Calculated properties

We ran LDA on Yb-doped m-ZrO2 (P21/c), 12.5 cat% Yb, with 3.12% compensating O vacancies (fully relaxed, single Zr28Yb4O62 SQS) (remark: not checked against measurements) and found that its shortest axis of the pseudocubic unit cell is 5.125 Å, its intermediate pseudocubic lattice constant is 5.193 Å and its longest pseudocubic lattice parameter is 5.250 Å. We ran r²SCAN on P42/nmc tetragonal ZrO2, Bi on 6.25% of cation sites, compensating O vacancies on 1.56% of O sites (fully relaxed, single Zr30Bi2O63 SQS) (remark: not checked against measurements) and found that its shortest axis of the pseudocubic unit cell is 5.121 Å, its intermediate pseudocubic lattice constant is 5.124 Å and its longest pseudocubic lattice parameter is 5.258 Å. When antipolar orthorhombic (Pbca) ZrO2 with Mg on 6.25% of the cation sites and compensating vacancies on 3.12% of the O sites (stress-free, one quasi-random Zr30Mg2O62 cell) is calculated with r2SCAN+rVV10 (remark: not checked against measurements), the shortest axis of the pseudocubic unit cell is 5.037 Å, the intermediate pseudocubic lattice constant is 5.109 Å and the longest pseudocubic lattice parameter is 5.218 Å. When monoclinic (P21/c) HfO2 with Gd on 6.25% of the cation sites and compensating vacancies on 1.56% of the O sites (stress-free, one quasi-random Hf30Gd2O63 cell) is calculated with LDA (remark: not checked against measurements), the shortest axis of the pseudocubic unit cell is 5.090 Å, the intermediate pseudocubic lattice constant is 5.151 Å and the longest pseudocubic lattice parameter is 5.248 Å. When P42/nmc tetragonal Hf0.75Zr0.25O2, Ba on 3.12% of cation sites, compensating O vacancies on 1.56% of O sites (fully relaxed, single Hf23Zr8BaO63 SQS) is calculated with PBEsol (remark: not checked against measurements; the tetragonal cell is distorted, and is tetragonal only on average), the shortest axis of the pseudocubic unit cell is 5.089 Å, the intermediate pseudocubic lattice constant is 5.107 Å and the longest pseudocubic lattice parameter is 5.128 Å. We ran PBEsol on Sr-doped m-Hf0.5Zr0.5O2 (P21/c), 3.12 cat% Sr, with 1.56% compensating O vacancies (epitaxially strained to the (111) plane of the polar phase at 0% biaxial strain, in its own lowest-energy orientation, single Zr16Hf15SrO63 SQS) (remark: not checked against measurements; the monoclinic phase is strongly distorted) and found that its shortest axis of the pseudocubic unit cell is 5.079 Å, its intermediate pseudocubic lattice constant is 5.174 Å and its longest pseudocubic lattice parameter is 5.403 Å. We ran r2SCAN+rVV10 on the P21/c phase of HfO2 (epitaxially strained to the (101) plane of the polar phase at -2% biaxial strain, in its own lowest-energy orientation) (remark: not checked against measurements; the monoclinic phase is strongly distorted) and found that its shortest axis of the pseudocubic unit cell is 4.918 Å, its intermediate pseudocubic lattice constant is 5.176 Å and its longest pseudocubic lattice parameter is 5.470 Å. When monoclinic Hf0.25Zr0.75O2, space group P21/c, with Ce substituted on 6.25% of the cation sublattice (fully relaxed, single Zr23Hf7Ce2O64 SQS) is calculated with LDA, the shortest axis of the pseudocubic unit cell is 5.106 Å, the intermediate pseudocubic lattice constant is 5.192 Å and the longest pseudocubic lattice parameter is 5.257 Å. When tetragonal (P42/nmc) Hf0.5Zr0.5O2 (clamped to the polar phase's (101) plane at -1% biaxial strain, in its own lowest orientation, one quasi-random Hf16Zr16O64 cell) is calculated with r²SCAN (remark: not checked against measurements), the shortest axis of the pseudocubic unit cell is 5.000 Å, the intermediate pseudocubic lattice constant is 5.092 Å and the longest pseudocubic lattice parameter is 5.224 Å. When tetragonal (P42/nmc) ZrO2 doped with 6.25 at.% Ti (cation basis) (epitaxially strained to the (001) plane of the polar phase at -3% biaxial strain, in its own lowest-energy orientation, single Zr30Ti2O64 SQS) is calculated with r²SCAN (remark: not checked against measurements), the shortest axis of the pseudocubic unit cell is 4.901 Å, the intermediate pseudocubic lattice constant is 5.129 Å and the longest pseudocubic lattice parameter is 5.293 Å. When tetragonal (P42/nmc) ZrO2 doped with 12.5 at.% Ti (cation basis) (epitaxially strained to the (111) plane of the polar phase at -2% biaxial strain, in its own lowest-energy orientation, single Zr28Ti4O64 SQS) is calculated with r2SCAN+rVV10 (remark: not checked against measurements; the tetragonal cell is distorted, and is tetragonal only on average), the shortest axis of the pseudocubic unit cell is 5.046 Å, the intermediate pseudocubic lattice constant is 5.055 Å and the longest pseudocubic lattice parameter is 5.219 Å. We ran r²SCAN on In-doped m-ZrO2 (P21/c), 12.5 cat% In, with 3.12% compensating O vacancies (fully relaxed, single Zr28In4O62 SQS) (remark: not checked against measurements) and found that its shortest axis of the pseudocubic unit cell is 5.184 Å, its intermediate pseudocubic lattice constant is 5.209 Å and its longest pseudocubic lattice parameter is 5.353 Å. We ran PBEsol on polar orthorhombic (Pca21) Hf0.5Zr0.5O2 with Mg on 3.12% of the cation sites and compensating vacancies on 1.56% of the O sites (epitaxially strained to the (001) plane of the polar phase at +2% biaxial strain, in its own lowest-energy orientation, single Zr16Hf15MgO63 SQS) (remark: not checked against measurements) and found that its shortest axis of the pseudocubic unit cell is 4.975 Å, its intermediate pseudocubic lattice constant is 5.134 Å and its longest pseudocubic lattice parameter is 5.339 Å. When tetragonal (P42/nmc) ZrO2 with Y on 6.25% of the cation sites and compensating vacancies on 1.56% of the O sites (clamped to the polar phase's (001) plane at +2% biaxial strain, in its own lowest orientation, one quasi-random Zr30Y2O63 cell) is calculated with r²SCAN (remark: not checked against measurements; the tetragonal cell is distorted, and is tetragonal only on average), the shortest axis of the pseudocubic unit cell is 5.118 Å, the intermediate pseudocubic lattice constant is 5.189 Å and the longest pseudocubic lattice parameter is 5.401 Å. We ran PBEsol on antipolar orthorhombic (Pbca) ZrO2 with Ge on 3.12% of the cation sites and uncompensated vacancies on 3.12% of the O sites (stress-free, one quasi-random Zr31GeO62 cell) (remark: not checked against measurements) and found that its shortest axis of the pseudocubic unit cell is 5.013 Å, its intermediate pseudocubic lattice constant is 5.082 Å and its longest pseudocubic lattice parameter is 5.249 Å. When polar orthorhombic (Pca21) HfO2 with Sr on 3.12% of the cation sites and compensating vacancies on 1.56% of the O sites (epitaxially strained to the (001) plane of the polar phase at -2% biaxial strain, in its own lowest-energy orientation, single Hf31SrO63 SQS) is calculated with r2SCAN+rVV10 (remark: not checked against measurements), the shortest axis of the pseudocubic unit cell is 4.922 Å, the intermediate pseudocubic lattice constant is 5.138 Å and the longest pseudocubic lattice parameter is 5.263 Å. We ran r²SCAN on monoclinic (P21/c) Hf0.5Zr0.5O2 with Be on 3.12% of the cation sites and compensating vacancies on 1.56% of the O sites (clamped to the polar phase's (001) plane at 0% biaxial strain, in its own lowest orientation, one quasi-random Zr16Hf15BeO63 cell) (remark: not checked against measurements) and found that its shortest axis of the pseudocubic unit cell is 5.049 Å, its intermediate pseudocubic lattice constant is 5.261 Å and its longest pseudocubic lattice parameter is 5.295 Å. We ran PBEsol on m-ZrO2 (space group P21/c) with substitutional Ga at 6.25% of cation sites and F at 3.12% of anion sites (fully relaxed, single Zr30Ga2O62F2 SQS) (remark: not checked against measurements) and found that its shortest axis of the pseudocubic unit cell is 5.126 Å, its intermediate pseudocubic lattice constant is 5.182 Å and its longest pseudocubic lattice parameter is 5.314 Å. When monoclinic ZrO2, space group P21/c, with Ti substituted on 9.38% of the cation sublattice (fully relaxed, single Zr29Ti3O64 SQS) is calculated with LDA (remark: not checked against measurements), the shortest axis of the pseudocubic unit cell is 5.055 Å, the intermediate pseudocubic lattice constant is 5.152 Å and the longest pseudocubic lattice parameter is 5.223 Å. When non-polar orthorhombic HfO2 (space group Pbcn) doped with 6.25 cat.% Si (epitaxially strained to the (111) plane of the polar phase at +3% biaxial strain, in its own lowest-energy orientation, single Hf30Si2O64 SQS) is calculated with r2SCAN+rVV10 (remark: not checked against measurements), the shortest axis of the pseudocubic unit cell is 4.959 Å, the intermediate pseudocubic lattice constant is 5.141 Å and the longest pseudocubic lattice parameter is 5.551 Å. We ran r2SCAN+rVV10 on P42/nmc tetragonal Hf0.5Zr0.5O2, Sc on 12.5% of cation sites, compensating O vacancies on 3.12% of O sites (fully relaxed, single Hf14Zr14Sc4O62 SQS) (remark: not checked against measurements) and found that its shortest axis of the pseudocubic unit cell is 5.059 Å, its intermediate pseudocubic lattice constant is 5.062 Å and its longest pseudocubic lattice parameter is 5.135 Å. We ran LDA on P42/nmc tetragonal HfO2, Ba on 3.12% of cation sites, compensating O vacancies on 1.56% of O sites (epitaxially strained to the (111) plane of the polar phase at -2% biaxial strain, in its own lowest-energy orientation, single Hf31BaO63 SQS) (remark: not checked against measurements; the tetragonal cell is distorted, and is tetragonal only on average) and found that its shortest axis of the pseudocubic unit cell is 5.030 Å, its intermediate pseudocubic lattice constant is 5.042 Å and its longest pseudocubic lattice parameter is 5.066 Å. We ran PBEsol on antipolar orthorhombic (Pbca) Hf0.5Zr0.5O2 where Ge occupies 6.25% of the cation sites and uncompensated vacancies occupy 3.12% of the O sites (fully relaxed, single Hf15Zr15Ge2O62 SQS) (remark: not checked against measurements) and found that its shortest axis of the pseudocubic unit cell is 4.996 Å, its intermediate pseudocubic lattice constant is 5.083 Å and its longest pseudocubic lattice parameter is 5.243 Å. When tetragonal (P42/nmc) Hf0.5Zr0.5O2 with Zn on 6.25% of the cation sites and compensating vacancies on 3.12% of the O sites (stress-free, one quasi-random Hf15Zr15Zn2O62 cell) is calculated with PBEsol (remark: not checked against measurements), the shortest axis of the pseudocubic unit cell is 5.059 Å, the intermediate pseudocubic lattice constant is 5.066 Å and the longest pseudocubic lattice parameter is 5.149 Å.